Q: What does transition-state theory on rev-vdW-DF2//r2SCAN+rVV10 give for the reaction C4H7O* + H2O → butanal + OH* at a full inhibitor layer of butanal (bound by butanal → C4H7O* + ½ H2; 5.9 per nm²) on bare Mo(110) surface (A = 1.54 nm², P = 10 Pa) (remark: r2SCAN+rVV10 missed its lab check on layers' densities and losses; a higher saddle may lie on the way; the loss may only thin the layer; the reference surface relaxed to a lower form)?
A: The log10 of the net rate per site in s⁻¹ at 150 °C, ignoring competing reactions is -5.0, the log10 of the net rate per site in s⁻¹ at 250 °C, ignoring competing reactions is -3.9, the log10 of the net rate per site in s⁻¹ at 350 °C, ignoring competing reactions is -3.2 and the log10 of the net rate per site in s⁻¹ at 450 °C, ignoring competing reactions is -2.7.

Q: What does transition-state theory on rev-vdW-DF2//r2SCAN+rVV10 give for the reaction C-H* + RuO4 → C-(RuO4·H)* at a full inhibitor layer of 1,3-dimethylimidazol-2-ylidene (bound by IMe + H* → C5H9N2*; 0.7 per nm²) on amorphous SiO2 with a methylated surface, used as a model of SiOCH, having 2.8 Si-CH3 and 1.4 OH per square nanometer (A = 1.45 nm², P = 10 Pa) (remark: not checked against measurements; an unconfirmed saddle; one patch of a glass that a learned potential made; the product can fall back, so it assumes a further step that takes 1 s; the slab may have a lower form; with estimated vibrations)?
A: The log10 of the net rate per site in s⁻¹ at 150 °C, ignoring competing reactions is -8.7, the log10 of the net rate per site in s⁻¹ at 250 °C, ignoring competing reactions is -7.5 and the log10 of the net rate per site in s⁻¹ at 350 °C, ignoring competing reactions is -8.2.

Q: What does transition-state theory on rev-vdW-DF2//r2SCAN+rVV10 give for the reaction O-H* + TiCl4 → O-TiCl3* + HCl on a-HfO2 with a surface OH coverage of 6.7 per nm² (A = 1.19 nm², P = 10 Pa) (remark: this method missed its lab check on sticking probabilities; includes a surface proton's move; one patch of a glass that a learned potential made; the adsorbed molecule has a nearly broken bond)?
A: The log10 of the net rate per site in s⁻¹ at 150 °C, ignoring competing reactions is 4.2, the log10 of the net rate per site in s⁻¹ at 250 °C, ignoring competing reactions is 4.2, the log10 of the net rate per site in s⁻¹ at 350 °C, ignoring competing reactions is 4.2 and the log10 of the net rate per site in s⁻¹ at 450 °C, ignoring competing reactions is 4.1.

Task: estimate the transition-state theory on optB88-vdW//r2SCAN+rVV10 result for the reaction Mo(NtBu)2(NMe2)2 → Mo(NtBu)2(NMe2)* + NMe2* (Mo(NtBu)2(NMe2)2 = bis(tert-butylimido)bis(dimethylamido)molybdenum) at a full inhibitor layer of acetic acid (bound by AcOH → C2H3O2* + ½ H2; 7.4 per nm²) on bare W(110) surface (A = 1.48 nm², P = 10 Pa) (remark: not checked against measurements; from a constrained structure, not a true saddle; the final products' energy is unknown; the inhibitors move aside, over an unknown barrier; with estimated vibrations).
Answer: log10 of the net rate per site in s⁻¹ at 150 °C, ignoring competing reactions -85.2, log10 of the net rate per site in s⁻¹ at 250 °C, ignoring competing reactions -70.2 and log10 of the net rate per site in s⁻¹ at 350 °C, ignoring competing reactions -60.0

Task: estimate the transition-state theory on r2SCAN+rVV10 result for the reaction N-H* + WCl5 → N-WCl4* + HCl at a full inhibitor layer of acetic acid (bound by AcOH + NH2* → C2H3O2* + NH3; 4.3 per nm²) on amorphous Si3N4 with 4.3×10¹⁴ cm⁻² NH2 and 4.3×10¹⁴ cm⁻² NH (A = 1.16 nm², P = 10 Pa) (remark: not checked against measurements; its edge-sharing tetrahedra may be unusually reactive; one patch of a glass that a learned potential made; the slab has a lower form; with estimated vibrations).
Answer: log10 of the net rate per site in s⁻¹ at 250 °C, ignoring competing reactions -8.5, log10 of the net rate per site in s⁻¹ at 400 °C, ignoring competing reactions -7.1 and log10 of the net rate per site in s⁻¹ at 550 °C, ignoring competing reactions -6.1

Q: What does transition-state theory on rev-vdW-DF2//r2SCAN+rVV10 give for the reaction TiCl4 → TiCl3* + Cl* at a full inhibitor layer of acetic acid (bound by AcOH → C2H3O2* + ½ H2; 7.6 per nm²) on bare Ru(0001) surface (A = 1.57 nm², P = 10 Pa) (remark: not checked against measurements; the adsorbed precursor is ionized, so this holds only at about one per cell; the inhibitors move aside, over an unknown barrier; the product can fall back, so it assumes a further step that takes 1 s; with estimated vibrations)?
A: The log10 of the net rate per site in s⁻¹ at 150 °C, ignoring competing reactions is -23.0, the log10 of the net rate per site in s⁻¹ at 250 °C, ignoring competing reactions is -21.0 and the log10 of the net rate per site in s⁻¹ at 350 °C, ignoring competing reactions is -19.6.

Q: What does transition-state theory on optB88-vdW//r2SCAN+rVV10 give for the reaction SiPh(OMe)3 → C9H13O3Si* + H* (by C-H scission; SiPh(OMe)3 = trimethoxy(phenyl)silane) on bare Cu(111) surface (A = 1.48 nm², P = 10 Pa) (remark: r2SCAN+rVV10 missed its lab check on sticking probabilities; assumes that the H is carried off)?
A: The log10 of the net rate per site in s⁻¹ at 150 °C, ignoring competing reactions is -6.2, the log10 of the net rate per site in s⁻¹ at 250 °C, ignoring competing reactions is -5.5, the log10 of the net rate per site in s⁻¹ at 350 °C, ignoring competing reactions is -5.0 and the log10 of the net rate per site in s⁻¹ at 450 °C, ignoring competing reactions is -4.5.

Q: What does transition-state theory on r2SCAN+rVV10 give for the reaction O-H* + Ru(EtCp)2 → O-Ru(EtCp)* + EtCpH (Ru(EtCp)2 = bis(ethylcyclopentadienyl)ruthenium) at a full inhibitor layer of bis(dimethylamino)dimethylsilane (bound by SiMe2(NMe2)2 + H* → SiC4H12N* + C2H7N; 1.8 per nm²) on a-Al2O3 with a surface OH coverage of 7.2 per nm² (A = 1.11 nm², P = 10 Pa) (remark: not checked against measurements; one patch of a glass that a learned potential made; the slab has a lower form; with estimated vibrations)?
A: The log10 of the net rate per site in s⁻¹ at 150 °C, ignoring competing reactions is -35.5, the log10 of the net rate per site in s⁻¹ at 250 °C, ignoring competing reactions is -29.2 and the log10 of the net rate per site in s⁻¹ at 350 °C, ignoring competing reactions is -24.9.

Task: estimate the transition-state theory on optB88-vdW//r2SCAN+rVV10 result for the reaction Hf(OiPr)4 → C12H27HfO4* + H* (by C-H scission, with the H going to the surface's N; Hf(OiPr)4 = tetraisopropoxohafnium) on pristine TiN(100) (A = 1.78 nm², P = 10 Pa) (remark: r2SCAN+rVV10 missed its lab check on sticking probabilities; the product can fall back, so it assumes a further step that takes 1 s).
Answer: log10 of the net rate per site in s⁻¹ at 150 °C, ignoring competing reactions -13.8, log10 of the net rate per site in s⁻¹ at 250 °C, ignoring competing reactions -11.2, log10 of the net rate per site in s⁻¹ at 350 °C, ignoring competing reactions -9.5 and log10 of the net rate per site in s⁻¹ at 450 °C, ignoring competing reactions -8.2

Q: What does transition-state theory on r2SCAN+rVV10 give for the reaction [C5H7O2]* + Ru(tmm)(CO)3 → [C5H7O2]Ru(tmm)(CO)2* + CO (Ru(tmm)(CO)3 = tricarbonyl(trimethylenemethane)ruthenium) at a full inhibitor layer of acetylacetone (enol) (bound by Hacac + OH* → C5H7O2* + H2O; 2.8 per nm²) on wurtzite CoO(0001) with 5.7 bridging OH per nm² (a model of native cobalt oxide) (A = 1.40 nm², P = 10 Pa) (remark: not checked against measurements; from a constrained structure, not a true saddle; other bonds change too; the final products' energy is unknown; with estimated vibrations)?
A: The log10 of the net rate per site in s⁻¹ at 150 °C, ignoring competing reactions is -48.9, the log10 of the net rate per site in s⁻¹ at 250 °C, ignoring competing reactions is -39.7 and the log10 of the net rate per site in s⁻¹ at 350 °C, ignoring competing reactions is -33.4.